DFT results

gas-phase reaction Te(NEtMe)2 → Te(NEtMe) + NEtMe by ωB97M(2)//PBE0-D3(BJ) (remark: not checked against measurements) => ΔH_diss(298 K) of the bond 180.7 kJ/mol
NH2/NH-terminated amorphous Si3N4 (4.3 NH2/nm², 4.3 NH/nm²), reaction [C5H9O2]* + Mo(CO)6 → [C5H9O2]Mo(CO)5* + CO at a full inhibitor layer of pivalic acid (bound by tBuCOOH + NH2* → C5H9O2* + NH3; 3.4 per nm²), cell footprint 1.16 nm², gas pressure set to 10 Pa by transition-state theory on rev-vdW-DF2//r2SCAN+rVV10 (remark: not checked against measurements; from a constrained structure, not a true saddle; its edge-sharing tetrahedra may be unusually reactive; one patch of a glass that a learned potential made; the slab has a lower form; with estimated vibrations) => Arrhenius parameter E_a for the rate constant from the adsorbed state at 250 °C 1.88 eV, log k (base 10, k in s⁻¹) for the surface reaction from the adsorbed state at 250 °C -5.9, lg(k_rev/s⁻¹), T = 250 °C 12.5, log10 of the reactive sticking probability at 250 °C -20.4